DFT (PBE) gives Ti2ZrGeO8 [P2] (uniaxial [010] strain of -1.5%) a lattice constant a of 5.446 angstrom, a cell parameter along the b axis of 5.338 angstrom, a unit-cell edge length c of 5.721 angstrom, a density of 4.399 g cm⁻³, a ⟨dNN⟩ of 1.935 angstrom and a shortest bond length from Zr to its first coordination sphere of 2.045 angstrom.
DFT (PBE) predicts that LiZnSbS4 [I-4] (at 0.5 GPa) has an elastic modulus C33 of 39.50 GPa, an elastic modulus C44 of 21.57 GPa, a Poisson's ratio from the Hill-averaged bulk and shear moduli of 0.279, a speed of sound (longitudinal, polycrystalline) of 3.663 km s⁻¹, a transverse acoustic velocity vT in polycrystalline form of 2.028 km s⁻¹ and a Debye temperature (elastic) of 233.0 K.
DFT (r2SCAN) gives a sheet of WSSe (-1.2% in-plane biaxial strain) (remark: doubtful) an E_vac − E_CBM of 3.97 eV.
DFT (PBEsol) predicts that NdGa3 [Pm-3m] (-1.6% biaxial strain in the (001) plane) has a magnetic moment of 0.00 μ_B/atom.